Calculated properties

r2SCAN+rVV10 run on HgRb3Ge2Br9 [P-3m1] finished: avg. Bader charge (Rb) = 0.89 e, avg. Bader charge (Hg) = 0.72 e, avg. Bader charge (Ge) = 1.01 e, avg. Bader charge (Br) = -0.60 e
r2SCAN+U run on MoTl2LiF6 [Fm-3m] finished: avg. Bader charge (Li) = 0.93 e, avg. Bader charge (Tl) = 0.88 e, avg. Bader charge (Mo) = 2.14 e, avg. Bader charge (F) = -0.81 e
DFT-r2SCAN run on RhNi4La2Si3 [P-4m2] finished: avg. Bader charge (La) = 1.53 e, avg. Bader charge (Ni) = -0.50 e, avg. Bader charge (Rh) = -0.60 e, avg. Bader charge (Si) = -0.16 e
DFT-r2SCAN run on Ga6Ni4Sr [P-6m2] finished: avg. Bader charge (Sr) = 1.34 e, avg. Bader charge (Ni) = -0.54 e, avg. Bader charge (Ga) = 0.13 e
r2SCAN+U run on PuCaO4 [R-3m] finished: avg. Bader charge (Ca) = 1.63 e, avg. Bader charge (Pu) = 2.71 e, avg. Bader charge (O) = -1.08 e
r2SCAN+rVV10 run on SnIn4S7 [Pmn2_1] finished: avg. Bader charge (In) = 1.33 e, avg. Bader charge (Sn) = 1.14 e, avg. Bader charge (S) = -0.92 e
r2SCAN+rVV10 run on Sr8AsN4 [F-43m] finished: avg. Bader charge (Sr) = 1.32 e, avg. Bader charge (As) = -2.06 e, avg. Bader charge (N) = -2.02 e
DFT-r2SCAN run on Zn2La2Si [C2/m] finished: avg. Bader charge (La) = 1.31 e, avg. Bader charge (Zn) = -0.72 e, avg. Bader charge (Si) = -1.19 e
r2SCAN+U run on ULi2KBr6 [C2/c] finished: avg. Bader charge (K) = 0.86 e, avg. Bader charge (Li) = 0.90 e, avg. Bader charge (U) = 2.04 e, avg. Bader charge (Br) = -0.78 e
DFT-r2SCAN run on Au2GeBi [R-3m] finished: avg. Bader charge (Au) = -0.56 e, avg. Bader charge (Ge) = 0.47 e, avg. Bader charge (Bi) = 0.66 e
DFT-r2SCAN run on AuIrSb4 [P2_1/c] finished: avg. Bader charge (Ir) = -0.86 e, avg. Bader charge (Au) = -0.72 e, avg. Bader charge (Sb) = 0.39 e
DFT-r2SCAN run on Ti4ScSe8 [C2] finished: avg. Bader charge (Sc) = 1.78 e, avg. Bader charge (Ti) = 1.64 e, avg. Bader charge (Se) = -1.04 e
DFT-r2SCAN run on Zr2TiNiIr2Al3 [Amm2] finished: avg. Bader charge (Zr) = 1.61 e, avg. Bader charge (Ti) = 1.48 e, avg. Bader charge (Ni) = -3.01 e, avg. Bader charge (Ir) = -2.89 e, avg. Bader charge (Al) = 1.36 e
r2SCAN+rVV10 run on GaAuBa2P [P2_1/m] finished: avg. Bader charge (Ba) = 1.28 e, avg. Bader charge (Au) = -1.15 e, avg. Bader charge (Ga) = 0.20 e, avg. Bader charge (P) = -1.61 e
DFT-r2SCAN run on OsKTeO6 [P312] finished: avg. Bader charge (K) = 0.90 e, avg. Bader charge (Os) = 2.36 e, avg. Bader charge (Te) = 3.30 e, avg. Bader charge (O) = -1.09 e
DFT-r2SCAN run on lithium bismuthate (LiBiO3) [Pccn] finished: avg. Bader charge (Li) = 0.90 e, avg. Bader charge (Bi) = 2.62 e, avg. Bader charge (O) = -1.17 e
DFT-r2SCAN run on NaFe4Sb12 [Im-3] finished: avg. Bader charge (Na) = 0.85 e, avg. Bader charge (Fe) = 0.05 e, avg. Bader charge (Sb) = -0.09 e
DFT-r2SCAN run on LaC2IO6 [C2/c] finished: avg. Bader charge (La) = 2.35 e, avg. Bader charge (C) = 2.38 e, avg. Bader charge (I) = 0.57 e, avg. Bader charge (O) = -1.28 e
DFT-r2SCAN run on Sn2NiHo [Pnma] finished: avg. Bader charge (Ho) = 1.53 e, avg. Bader charge (Ni) = -0.74 e, avg. Bader charge (Sn) = -0.39 e
DFT-r2SCAN run on Ti3Ru4Si [R-3m] finished: avg. Bader charge (Ti) = 1.48 e, avg. Bader charge (Ru) = -1.15 e, avg. Bader charge (Si) = 0.17 e
DFT-r2SCAN run on Ta2Ti3B6 [Cmmm] finished: avg. Bader charge (Ti) = 1.44 e, avg. Bader charge (Ta) = 0.97 e, avg. Bader charge (B) = -1.05 e
r2SCAN+rVV10 run on BiGaIn2 [P4/mmm] finished: avg. Bader charge (In) = 0.11 e, avg. Bader charge (Ga) = -0.01 e, avg. Bader charge (Bi) = -0.20 e
DFT-r2SCAN run on RaMg2As2O8 [R-3] finished: avg. Bader charge (Ra) = 1.73 e, avg. Bader charge (Mg) = 1.77 e, avg. Bader charge (As) = 2.81 e, avg. Bader charge (O) = -1.36 e
DFT-r2SCAN run on Al4ZnTi4 [I4/mmm] finished: avg. Bader charge (Ti) = 0.69 e, avg. Bader charge (Zn) = -1.04 e, avg. Bader charge (Al) = -0.41 e
DFT-r2SCAN run on Pd2Fe2Zr3As4 [Pm] finished: avg. Bader charge (Zr) = 1.61 e, avg. Bader charge (Fe) = 0.12 e, avg. Bader charge (Pd) = -0.50 e, avg. Bader charge (As) = -1.02 e
DFT-r2SCAN run on Co8Ge2B3 [Pmmn] finished: avg. Bader charge (Co) = 0.14 e, avg. Bader charge (Ge) = -0.07 e, avg. Bader charge (B) = -0.33 e
r2SCAN+U run on NpNaP2O7 [C2] finished: avg. Bader charge (Na) = 0.91 e, avg. Bader charge (Np) = 2.31 e, avg. Bader charge (P) = 3.88 e, avg. Bader charge (O) = -1.57 e
r2SCAN+U run on usovite-type V2MnCaBa2F14 finished: avg. Bader charge (Ba) = 1.77 e, avg. Bader charge (Ca) = 1.70 e, avg. Bader charge (Mn) = 1.67 e, avg. Bader charge (V) = 2.10 e, avg. Bader charge (F) = -0.79 e
DFT-r2SCAN run on HfInS2 [R-3m] finished: avg. Bader charge (In) = 0.30 e, avg. Bader charge (Hf) = 2.12 e, avg. Bader charge (S) = -1.21 e
DFT-r2SCAN run on Al2MoO10Te2 [Pnma] finished: avg. Bader charge (Al) = 2.60 e, avg. Bader charge (Mo) = 2.79 e, avg. Bader charge (Te) = 2.47 e, avg. Bader charge (O) = -1.29 e
r2SCAN+U run on FeSrF5 [P2_1/c] finished: avg. Bader charge (Sr) = 1.76 e, avg. Bader charge (Fe) = 2.14 e, avg. Bader charge (F) = -0.78 e
r2SCAN+rVV10 run on C10H12MnN2O6 [C2/c] finished: avg. Bader charge (N) = -1.31 e, avg. Bader charge (H) = 0.13 e, avg. Bader charge (Mn) = 1.63 e, avg. Bader charge (C) = 0.72 e, avg. Bader charge (O) = -1.30 e